Simulation summary

HSE06 predicts that tetragonal ZrGaNi₆ in #123 has an elastic stiffness constant C33 of 266.7 GPa, an elastic stiffness constant C44 of 112.4 GPa, a Hill-averaged Poisson ratio of 0.317, a longitudinal wave velocity of the polycrystalline aggregate of 5.725 km/s, an isotropic aggregate V_S of 2.964 km/s and a Debye temperature from elastic constants of 432.4 K.

r2SCAN gives rhombohedral Ca₄RhAg₃ in #166 an elastic stiffness constant C33 of 80.75 GPa, an elastic stiffness constant C44 of 20.03 GPa, a Hill-averaged Poisson ratio of 0.307, a longitudinal wave velocity of the polycrystalline aggregate of 3.819 km/s, an isotropic aggregate V_S of 2.017 km/s and a Debye temperature from elastic constants of 234.2 K.

r2SCAN predicts that benitoite-type BaSi₄O₉ has an elastic stiffness constant C33 of 308.7 GPa, an elastic stiffness constant C44 of 73.95 GPa, a Hill-averaged Poisson ratio of 0.265, a longitudinal wave velocity of the polycrystalline aggregate of 8.236 km/s, an isotropic aggregate V_S of 4.654 km/s and a Debye temperature from elastic constants of 667.5 K.

HSE06 predicts that Ni3Al3Si in R-3m has an elastic stiffness constant C33 of 287.4 GPa, an elastic stiffness constant C44 of 79.58 GPa, a Hill-averaged Poisson ratio of 0.269, a longitudinal wave velocity of the polycrystalline aggregate of 7.192 km/s, an isotropic aggregate V_S of 4.043 km/s and a Debye temperature from elastic constants of 573.6 K.

HSE06 gives tetragonal TaPt₆Ga in #123 an elastic stiffness constant C33 of 350.0 GPa, an elastic stiffness constant C44 of 117.1 GPa, a Hill-averaged Poisson ratio of 0.324, a longitudinal wave velocity of the polycrystalline aggregate of 4.492 km/s, an isotropic aggregate V_S of 2.290 km/s and a Debye temperature from elastic constants of 308.2 K.

r2SCAN predicts that trigonal ordered Hf₁.₅Zr₀.₅NTe in #156 has an elastic stiffness constant C33 of 278.8 GPa, an elastic stiffness constant C44 of 87.23 GPa, a Hill-averaged Poisson ratio of 0.272, a longitudinal wave velocity of the polycrystalline aggregate of 4.831 km/s, an isotropic aggregate V_S of 2.704 km/s and a Debye temperature from elastic constants of 346.6 K.

r2SCAN predicts that hexagonal TiW₂ in #194 has an elastic stiffness constant C33 of 346.4 GPa, an elastic stiffness constant C44 of 64.70 GPa, a Hill-averaged Poisson ratio of 0.333, a longitudinal wave velocity of the polycrystalline aggregate of 5.030 km/s, an isotropic aggregate V_S of 2.519 km/s and a Debye temperature from elastic constants of 326.0 K.

PBEsol predicts that TaW2N3 in R32 (on the lattice of TaV2N3) has an elastic stiffness constant C33 of 1140 GPa, an elastic stiffness constant C44 of 269.5 GPa, a Hill-averaged Poisson ratio of 0.302, a longitudinal wave velocity of the polycrystalline aggregate of 7.434 km/s, an isotropic aggregate V_S of 3.962 km/s and a Debye temperature from elastic constants of 629.2 K.

r2SCAN predicts that hexagonal Sc₂InS in #194 has an elastic stiffness constant C33 of 144.2 GPa, an elastic stiffness constant C44 of 64.13 GPa, a Hill-averaged Poisson ratio of 0.242, a longitudinal wave velocity of the polycrystalline aggregate of 5.646 km/s, an isotropic aggregate V_S of 3.292 km/s and a Debye temperature from elastic constants of 393.9 K.

r2SCAN gives tetragonal Ba₆MgLi in #139 an elastic stiffness constant C33 of 16.21 GPa, an elastic stiffness constant C44 of 7.93 GPa, a Hill-averaged Poisson ratio of 0.220, a longitudinal wave velocity of the polycrystalline aggregate of 2.405 km/s, an isotropic aggregate V_S of 1.442 km/s and a Debye temperature from elastic constants of 124.9 K.

BLYP gives tetragonal CdSc₂CSn in #123 an elastic stiffness constant C33 of 133.1 GPa, an elastic stiffness constant C44 of 44.91 GPa, a Hill-averaged Poisson ratio of 0.243, a longitudinal wave velocity of the polycrystalline aggregate of 5.196 km/s, an isotropic aggregate V_S of 3.027 km/s and a Debye temperature from elastic constants of 369.3 K.

AM05 gives tetragonal RbMgLiTe₂ in #119 an elastic stiffness constant C33 of 27.81 GPa, an elastic stiffness constant C44 of 5.17 GPa, a Hill-averaged Poisson ratio of 0.274, a longitudinal wave velocity of the polycrystalline aggregate of 2.757 km/s, an isotropic aggregate V_S of 1.538 km/s and a Debye temperature from elastic constants of 160.3 K.

PBEsol gives tetragonal Pd₅Ag₂Se in #107 an elastic stiffness constant C33 of 243.1 GPa, an elastic stiffness constant C44 of 35.90 GPa and a Hill-averaged Poisson ratio of 0.408.

HSE06 gives trigonal CsRbZnFeH₆ in #156 an elastic stiffness constant C33 of 151.4 GPa, an elastic stiffness constant C44 of 8.66 GPa, a Hill-averaged Poisson ratio of 0.254, a longitudinal wave velocity of the polycrystalline aggregate of 3.553 km/s, an isotropic aggregate V_S of 2.041 km/s and a Debye temperature from elastic constants of 273.6 K.

PBEsol predicts that tetragonal ordered BaSe₀.₈Te₀.₂ in #87 (using the Sr₅Se₄Te cell parameters) has an elastic stiffness constant C33 of 177.3 GPa, an elastic stiffness constant C44 of 9.34 GPa, a Hill-averaged Poisson ratio of 0.341, a longitudinal wave velocity of the polycrystalline aggregate of 4.227 km/s, an isotropic aggregate V_S of 2.077 km/s and a Debye temperature from elastic constants of 220.7 K.

r2SCAN predicts that tetragonal Mg₄Sb₂N in #139 has an elastic stiffness constant C33 of 124.4 GPa, an elastic stiffness constant C44 of 13.33 GPa, a Hill-averaged Poisson ratio of 0.341, a longitudinal wave velocity of the polycrystalline aggregate of 4.802 km/s, an isotropic aggregate V_S of 2.361 km/s and a Debye temperature from elastic constants of 294.2 K.

HSE06+D3 gives Sr2SeI2 in R-3m an elastic stiffness constant C33 of 15.85 GPa, an elastic stiffness constant C44 of 4.13 GPa and a Hill-averaged Poisson ratio of 0.264.

r2SCAN predicts that rhombohedral Sc₄PdAg₂Ga in #166 has an elastic stiffness constant C33 of 163.1 GPa, an elastic stiffness constant C44 of 35.01 GPa, a Hill-averaged Poisson ratio of 0.332, a longitudinal wave velocity of the polycrystalline aggregate of 4.817 km/s, an isotropic aggregate V_S of 2.417 km/s and a Debye temperature from elastic constants of 301.9 K.

r2SCAN predicts that trigonal Ni₂AgAl₃ in #156 has an elastic stiffness constant C33 of 268.5 GPa, an elastic stiffness constant C44 of 47.29 GPa, a Hill-averaged Poisson ratio of 0.332, a longitudinal wave velocity of the polycrystalline aggregate of 5.628 km/s, an isotropic aggregate V_S of 2.820 km/s and a Debye temperature from elastic constants of 392.8 K.

HSE06 gives tetragonal BaPbRhGe₂ in #107 an elastic stiffness constant C33 of 129.8 GPa, an elastic stiffness constant C44 of 30.15 GPa, a Hill-averaged Poisson ratio of 0.291, a longitudinal wave velocity of the polycrystalline aggregate of 3.881 km/s, an isotropic aggregate V_S of 2.106 km/s and a Debye temperature from elastic constants of 244.1 K.

PBEsol predicts that tetragonal LaCu₄Sn₂ in #140 has an elastic stiffness constant C33 of 236.5 GPa, an elastic stiffness constant C44 of 38.39 GPa, a Hill-averaged Poisson ratio of 0.328, a longitudinal wave velocity of the polycrystalline aggregate of 4.335 km/s, an isotropic aggregate V_S of 2.195 km/s and a Debye temperature from elastic constants of 280.7 K.

PBEsol gives MgAlGaHfO6 in R3 an elastic stiffness constant C33 of 274.0 GPa, an elastic stiffness constant C44 of 81.54 GPa, a Hill-averaged Poisson ratio of 0.293, a longitudinal wave velocity of the polycrystalline aggregate of 6.883 km/s, an isotropic aggregate V_S of 3.723 km/s and a Debye temperature from elastic constants of 572.1 K.

r2SCAN predicts that tetragonal Zr₂Ti₄TaMoGe₄ in #107 has an elastic stiffness constant C33 of 303.0 GPa, an elastic stiffness constant C44 of 58.74 GPa, a Hill-averaged Poisson ratio of 0.320, a longitudinal wave velocity of the polycrystalline aggregate of 5.553 km/s, an isotropic aggregate V_S of 2.858 km/s and a Debye temperature from elastic constants of 371.7 K.

PBEsol predicts that tetragonal RbKZrCl₆ in #82 has an elastic stiffness constant C33 of 16.16 GPa, an elastic stiffness constant C44 of 3.41 GPa, a Hill-averaged Poisson ratio of 0.326, a longitudinal wave velocity of the polycrystalline aggregate of 2.425 km/s, an isotropic aggregate V_S of 1.232 km/s and a Debye temperature from elastic constants of 134.5 K.

r2SCAN+D3(BJ) predicts that TaWMo2S8 in P3m1 has an elastic stiffness constant C33 of 55.83 GPa, an elastic stiffness constant C44 of 14.34 GPa and a Hill-averaged Poisson ratio of 0.234.

PBEsol gives tetragonal ordered Sc₀.₅Ga₀.₂₅Al₀.₂₅N in #99 an elastic stiffness constant C33 of 403.6 GPa, an elastic stiffness constant C44 of 180.0 GPa, a Hill-averaged Poisson ratio of 0.213, a longitudinal wave velocity of the polycrystalline aggregate of 9.245 km/s, an isotropic aggregate V_S of 5.584 km/s and a Debye temperature from elastic constants of 848.7 K.

HSE06+D3 predicts that YOBr in R-3m has an elastic stiffness constant C33 of 27.51 GPa, an elastic stiffness constant C44 of 3.85 GPa and a Hill-averaged Poisson ratio of 0.293.

PBEsol gives tetragonal Co₂WGe₃ in #115 an elastic stiffness constant C33 of 296.2 GPa, an elastic stiffness constant C44 of 49.44 GPa, a Hill-averaged Poisson ratio of 0.333, a longitudinal wave velocity of the polycrystalline aggregate of 5.218 km/s, an isotropic aggregate V_S of 2.614 km/s and a Debye temperature from elastic constants of 357.9 K.

PBEsol predicts that rhombohedral Hf₃Co₄Al in #166 (using the Hf₃Ru₄Al cell parameters) has an elastic stiffness constant C33 of 208.8 GPa, an elastic stiffness constant C44 of 64.13 GPa, a largest local spin magnetic moment μ_spin of 1.005 μB, a Hill-averaged Poisson ratio of 0.264, a longitudinal wave velocity of the polycrystalline aggregate of 4.406 km/s and an isotropic aggregate V_S of 2.497 km/s.

PBEsol gives hexagonal LaCuP in #194 (using the LaPdP cell parameters) an elastic stiffness constant C33 of 107.7 GPa, an elastic stiffness constant C44 of 56.38 GPa, a Hill-averaged Poisson ratio of 0.247, a longitudinal wave velocity of the polycrystalline aggregate of 4.761 km/s, an isotropic aggregate V_S of 2.758 km/s and a Debye temperature from elastic constants of 333.5 K.

PBEsol predicts that SrEu4Ag5 in P4/mmm (on the lattice of SrCa4Ag5) has an elastic stiffness constant C33 of 65.90 GPa, an elastic stiffness constant C44 of 27.19 GPa, a largest local spin magnetic moment μ_spin of 6.848 μB, a Hill-averaged Poisson ratio of 0.324, a longitudinal wave velocity of the polycrystalline aggregate of 3.070 km/s and an isotropic aggregate V_S of 1.566 km/s.

PBEsol0 gives rhombohedral ordered Sc₀.₄Al₀.₄Ga₀.₂N in #166 an elastic stiffness constant C33 of 559.0 GPa, an elastic stiffness constant C44 of 139.1 GPa, a Hill-averaged Poisson ratio of 0.237, a longitudinal wave velocity of the polycrystalline aggregate of 9.745 km/s, an isotropic aggregate V_S of 5.721 km/s and a Debye temperature from elastic constants of 891.5 K.